First-principles data

Calculations on an ordered monolayer of the thiol C6H6S (R-SH → RS* + H*, R = phenyl, H* on a surface anion) on clean (001) surface of monoclinic HfO2 (Γ = 3.79 molecules nm⁻², 2/cell) with rev-vdW-DF2 (remark: this kind of calculation missed its lab check; such changes were mostly too negative) yield a work function shift ΔΦ on coating (vacuum-level step, excluding band bending) of -1.32 eV.

With optB88-vdW on rev-vdW-DF2 geometries, we obtain for an ordered monolayer of the thiol C12H26S (R-SH → RS* + H*, R = dodecyl, H* on a surface anion) on pristine (0001) face of the α polymorph of Al2O3 (Γ = 5.11 molecules nm⁻², 1/cell) (remark: this kind of calculation missed its lab check; such changes were mostly too negative) a work function shift ΔΦ on coating (vacuum-level step, excluding band bending) of 0.66 eV.

With rev-vdW-DF2, we obtain for an ordered monolayer of the thiol C12H26S (R-SH → RS* + ½ H2, R = dodecyl) on bare (100)-oriented copper surface (Γ = 4.51 molecules nm⁻², 2/cell) (remark: this kind of calculation missed its lab check; without the metal adatoms that real thiolates bind; such changes were mostly too negative) a work-function modification Δϕ due to the coating of -1.91 eV.

Calculations on an ordered monolayer of the carboxylic acid C3H6O2 (R-COOH → RCOO* + ½ H2, R = ethyl) on bare (110)-oriented molybdenum surface (Γ = 4.09 molecules nm⁻², 2/cell) with r2SCAN+rVV10 on rev-vdW-DF2 geometries (remark: this kind of calculation missed its lab check; such changes were mostly too negative; a carboxylate has bent over, and binds through its carbon too) yield a work-function modification Δϕ due to the coating of -0.94 eV.